Relaxed structures from a DFT study of these cases:
- bulk polar (Pca21) Hf0.5Zr0.5O2; ordered alloy, stress-free
- bulk tetragonal MoSi2; stress-free
- a shorted capacitor of polar (Pca21) Hf0.5Zr0.5O2 (001) between Si-ended MoSi2(001) electrodes; 8 cation planes thick, ordered alloy, tetragonal MoSi2 strained to fit the film, abrupt single-domain model

They can include metastable forms, forms that only their symmetry keeps from distorting, and reference structures, such as a clean host or a free molecule. Many lattices were held, and may come from another functional. Learned potentials proposed many of the starting structures, and made any amorphous part.

A periodic stack of film and electrode (16 Hf, 15 Mo, 64 O, 30 Si and 16 Zr atoms), relaxed in r2SCAN+rVV10 with its third lattice vector free:
141
Lattice="5.2469 5.0351 0 -5.2438 5.0351 0 0.9445 2.443 32.8535" pbc="T T T"
Hf -0.159 4.9 0.064
O 3.373 5.941 0.636
O 0.751 6.631 0.604
O 0.738 1.585 0.729
O -1.802 6.028 0.795
O -3.853 4.007 1.006
O -1.197 3.537 1.218
O 1.37 3.991 1.259
O -1.234 8.655 1.257
Hf 0.144 7.597 2.436
Hf 0.185 2.587 2.523
Zr 2.793 4.92 2.54
Zr -2.464 4.956 2.476
O 1.927 6.669 3.122
O -0.673 5.922 3.207
O 4.544 5.936 3.207
O -3.319 6.64 3.213
O -1.394 3.58 3.738
O 1.188 8.993 3.661
O 1.226 3.962 3.777
O -1.386 8.575 3.764
Hf -0.177 4.914 5.036
Zr 2.451 7.602 4.998
Hf -0.164 9.946 5.012
Zr -2.79 7.613 5.059
O 0.673 1.587 5.717
O -1.931 5.887 5.697
O 3.298 5.875 5.659
O 0.683 6.625 5.704
O 1.385 8.988 6.241
O -1.229 3.532 6.276
O 1.371 3.954 6.294
O -1.216 8.586 6.288
Zr -2.456 4.926 7.548
Hf 0.176 7.616 7.542
Hf 0.165 2.591 7.559
Zr 2.789 4.93 7.56
O -0.678 5.908 8.22
O 4.565 5.905 8.221
O -3.303 6.663 8.196
O 1.95 6.665 8.196
O -1.377 3.554 8.809
O 1.22 3.971 8.817
O -1.376 8.581 8.812
O 1.23 8.998 8.793
Hf -0.189 4.929 10.08
Zr -2.798 7.605 10.083
Zr 2.454 7.625 10.086
Hf -0.161 9.939 10.061
O 0.631 1.621 10.697
O -1.962 5.88 10.716
O 3.319 5.88 10.74
O 0.671 6.662 10.692
O -1.261 3.554 11.336
O 1.361 3.97 11.344
O -1.218 8.576 11.339
O 1.377 9.014 11.347
Hf 0.125 2.58 12.548
Zr 2.815 4.911 12.579
Hf 0.197 7.589 12.573
Zr -2.434 4.924 12.677
O -0.602 5.824 13.131
O -3.321 6.723 13.108
O 2.018 6.675 13.118
O 4.619 5.887 13.365
O -1.354 8.531 13.847
O -1.328 3.464 13.876
O 1.211 3.944 13.893
O 1.235 8.958 13.895
Zr -2.857 7.594 14.977
Zr 2.461 7.49 15.076
Hf -0.255 4.858 15.179
O -2.157 5.664 15.184
Hf -0.223 9.813 15.169
O 0.668 6.61 15.496
O 3.278 5.716 15.732
O -4.356 6.368 16.15
O -1.334 8.326 16.346
O -1.434 3.382 16.438
O 1.216 3.755 16.43
O 1.248 8.818 16.476
Zr -2.731 5.232 17.27
O -0.745 5.604 17.294
Hf 0.156 7.345 17.522
Hf -0.084 2.498 17.645
Zr 2.725 4.509 17.69
O 4.598 5.502 18.051
O 1.924 6.413 18.149
Si -1.476 7.713 19.594
Si 2.715 9.143 19.615
Si 0.896 3.761 19.726
Si -0.366 10.425 19.735
Si 1.946 6.525 19.87
Mo -3.637 6.561 20.605
Mo 2.957 4.469 21.084
Mo -0.03 5.536 21.118
Mo 3.992 7.556 21.06
Mo 0.777 8.515 21.085
O -1.985 6.027 21.763
Si 0.875 3.456 22.3
Si -0.155 10.551 22.33
Si 1.926 6.517 22.389
Si -1.221 7.569 22.386
Si 2.899 9.434 22.36
Si 2.934 4.505 23.686
Si -0.088 5.474 23.7
Si 4.016 7.524 23.669
Si 0.839 8.528 23.682
Si -3.459 6.547 23.786
Mo -1.256 7.508 24.941
Mo 2.947 9.55 24.917
Mo 0.847 3.495 24.986
Mo 1.911 6.532 24.968
Mo -0.217 10.534 24.966
Si 2.94 4.479 26.267
Si -0.219 5.506 26.275
Si -3.337 6.513 26.28
Si 3.989 7.547 26.254
Si 0.849 8.536 26.253
Si 1.888 6.464 27.526
Si -0.243 10.544 27.537
Si 0.862 3.519 27.602
Si -1.237 7.526 27.612
Si 2.953 9.542 27.592
Mo -0.2 5.492 28.826
Mo -3.298 6.529 28.833
Mo 3.982 7.527 28.76
Mo 0.814 8.518 28.837
Mo 2.947 4.511 28.86
Si 1.939 6.578 29.984
Si -0.043 10.597 30.034
Si 0.732 3.392 30.166
Si 2.806 9.489 30.175
Si -1.338 7.504 30.303
O -1.933 8.876 31.123
O 2.066 6.361 31.633
O -0.769 6.59 31.634
O -0.221 10.903 31.67
Zr 3.42 5.031 32.811
Hf 5.977 7.442 32.832
Zr 3.446 10.053 32.792
